Calculations on Mn$_{2}$Pt$_{3}$Ni$_{5}$ (P4/mmm) with WC (remark: doubtful: it includes the strain energy of another functional's geometry) yield a heat of formation of -0.05 eV/atom.